DFT results

Task: estimate the PBEsol result for LaCu2 in P6/mmm (remark: not checked against measurements).
Answer: product ρλ of resistivity and mean free path (constant mean free path, along a) 9.58 ×10⁻¹⁶ Ω m², product ρλ of resistivity and mean free path (constant mean free path, along c) 15.6 ×10⁻¹⁶ Ω m² and product ρλ of resistivity and mean free path (constant mean free path, averaged over directions) 11.0 ×10⁻¹⁶ Ω m²

Task: estimate the r²SCAN result for V2B3 in Cmcm (remark: not checked against measurements).
Answer: product ρλ of resistivity and mean free path (constant mean free path, along a) 10.3 ×10⁻¹⁶ Ω m², product ρλ of resistivity and mean free path (constant mean free path, along b) 13.0 ×10⁻¹⁶ Ω m², product ρλ of resistivity and mean free path (constant mean free path, along c) 8.15 ×10⁻¹⁶ Ω m² and product ρλ of resistivity and mean free path (constant mean free path, averaged over directions) 10.1 ×10⁻¹⁶ Ω m²

Q: What does r²SCAN give for PtPb in P63/mmc (r2SCAN structure)?
A: The product ρλ of resistivity and mean free path (constant mean free path, along a) is 8.68 ×10⁻¹⁶ Ω m², the product ρλ of resistivity and mean free path (constant mean free path, along c) is 15.8 ×10⁻¹⁶ Ω m² and the product ρλ of resistivity and mean free path (constant mean free path, from the conductivity's mean over directions) is 10.2 ×10⁻¹⁶ Ω m².

Task: estimate the r²SCAN with spin–orbit coupling result for CaPtSi in Pnma (r2SCAN structure, axes b < a < c).
Answer: product ρλ of resistivity and mean free path (constant mean free path, along a) 23.8 ×10⁻¹⁶ Ω m², product ρλ of resistivity and mean free path (constant mean free path, along b) 12.0 ×10⁻¹⁶ Ω m², product ρλ of resistivity and mean free path (constant mean free path, along c) 22.1 ×10⁻¹⁶ Ω m² and product ρλ of resistivity and mean free path (constant mean free path, from the conductivity's mean over directions) 17.6 ×10⁻¹⁶ Ω m²

Q: What does r²SCAN give for B1 scandium monosulfide (at the r2SCAN equilibrium geometry)?
A: The product ρλ of resistivity and mean free path (constant mean free path) is 8.63 ×10⁻¹⁶ Ω m².

Task: estimate the PBEsol result for D0a Cu3Al (with lattice parameters ordered a < b) (remark: not checked against measurements).
Answer: product ρλ of resistivity and mean free path (constant mean free path, along a) 6.79 ×10⁻¹⁶ Ω m², product ρλ of resistivity and mean free path (constant mean free path, along b) 8.39 ×10⁻¹⁶ Ω m², product ρλ of resistivity and mean free path (constant mean free path, along c) 7.78 ×10⁻¹⁶ Ω m² and product ρλ of resistivity and mean free path (constant mean free path, averaged over directions) 7.60 ×10⁻¹⁶ Ω m²

Task: estimate the LAK result for Ni3S2 in R32 (r2SCAN structure).
Answer: product ρλ of resistivity and mean free path (constant mean free path, along a) 17.3 ×10⁻¹⁶ Ω m², product ρλ of resistivity and mean free path (constant mean free path, along c) 17.5 ×10⁻¹⁶ Ω m² and product ρλ of resistivity and mean free path (constant mean free path, from the conductivity's mean over directions) 17.3 ×10⁻¹⁶ Ω m²

Q: What does HSE06 give for SrHgSn in P63mc (r2SCAN structure) (remark: its Fermi surface is small, so slight doping could change this greatly)?
A: The product ρλ of resistivity and mean free path (constant mean free path, along a) is 158 ×10⁻¹⁶ Ω m², the product ρλ of resistivity and mean free path (constant mean free path, along c) is 251 ×10⁻¹⁶ Ω m² and the product ρλ of resistivity and mean free path (constant mean free path, from the conductivity's mean over directions) is 181 ×10⁻¹⁶ Ω m².

Task: estimate the PBEsol result for ZrMoP in P-62m (at the r2SCAN equilibrium geometry).
Answer: product ρλ of resistivity and mean free path (constant mean free path, along a) 39.4 ×10⁻¹⁶ Ω m², product ρλ of resistivity and mean free path (constant mean free path, along c) 18.2 ×10⁻¹⁶ Ω m² and product ρλ of resistivity and mean free path (constant mean free path, from the conductivity's mean over directions) 28.4 ×10⁻¹⁶ Ω m²

Task: estimate the r²SCAN result for palladinite (palladium(II) oxide) (at the r2SCAN equilibrium geometry) (remark: it has a gap, or nearly one, in some functional, so may be no metal).
Answer: product ρλ of resistivity and mean free path (constant mean free path, along a) 59.3 ×10⁻¹⁶ Ω m², product ρλ of resistivity and mean free path (constant mean free path, along c) 87.7 ×10⁻¹⁶ Ω m² and product ρλ of resistivity and mean free path (constant mean free path, from the conductivity's mean over directions) 66.5 ×10⁻¹⁶ Ω m²

Task: estimate the r²SCAN result for Pt5SnP in P4/mmm (at the r2SCAN equilibrium geometry) (remark: the lattice has imaginary phonons at 295 K in one or more functionals).
Answer: product ρλ of resistivity and mean free path (constant mean free path, along a) 19.9 ×10⁻¹⁶ Ω m², product ρλ of resistivity and mean free path (constant mean free path, along c) 13.3 ×10⁻¹⁶ Ω m² and product ρλ of resistivity and mean free path (constant mean free path, from the conductivity's mean over directions) 17.1 ×10⁻¹⁶ Ω m²

Q: What does PBEsol give for RbAu4In6 in P-6m2 (at the r2SCAN equilibrium geometry)?
A: The product ρλ of resistivity and mean free path (constant mean free path, along a) is 21.8 ×10⁻¹⁶ Ω m², the product ρλ of resistivity and mean free path (constant mean free path, along c) is 12.6 ×10⁻¹⁶ Ω m² and the product ρλ of resistivity and mean free path (constant mean free path, from the conductivity's mean over directions) is 17.6 ×10⁻¹⁶ Ω m².

Task: estimate the HSE06 result for Pt2Al3 in P-3m1 (at the r2SCAN equilibrium geometry).
Answer: product ρλ of resistivity and mean free path (constant mean free path, along a) 14.3 ×10⁻¹⁶ Ω m², product ρλ of resistivity and mean free path (constant mean free path, along c) 28.3 ×10⁻¹⁶ Ω m² and product ρλ of resistivity and mean free path (constant mean free path, from the conductivity's mean over directions) 17.1 ×10⁻¹⁶ Ω m²

Q: What does r²SCAN give for NiAs-type platinum monobismuthide (remark: not checked against measurements)?
A: The product ρλ of resistivity and mean free path (constant mean free path, along a) is 9.00 ×10⁻¹⁶ Ω m², the product ρλ of resistivity and mean free path (constant mean free path, along c) is 12.4 ×10⁻¹⁶ Ω m² and the product ρλ of resistivity and mean free path (constant mean free path, averaged over directions) is 9.91 ×10⁻¹⁶ Ω m².

Q: What does r²SCAN with spin–orbit coupling give for Sc5Rh2In4 in Pbam (r2SCAN structure, axes c < a < b)?
A: The product ρλ of resistivity and mean free path (constant mean free path, along a) is 31.5 ×10⁻¹⁶ Ω m², the product ρλ of resistivity and mean free path (constant mean free path, along b) is 35.5 ×10⁻¹⁶ Ω m², the product ρλ of resistivity and mean free path (constant mean free path, along c) is 14.3 ×10⁻¹⁶ Ω m² and the product ρλ of resistivity and mean free path (constant mean free path, from the conductivity's mean over directions) is 23.1 ×10⁻¹⁶ Ω m².

Q: What does HSE06 give for RhHg2 in P4/mmm (at the r2SCAN equilibrium geometry)?
A: The product ρλ of resistivity and mean free path (constant mean free path, along a) is 14.7 ×10⁻¹⁶ Ω m², the product ρλ of resistivity and mean free path (constant mean free path, along c) is 19.0 ×10⁻¹⁶ Ω m² and the product ρλ of resistivity and mean free path (constant mean free path, from the conductivity's mean over directions) is 15.9 ×10⁻¹⁶ Ω m².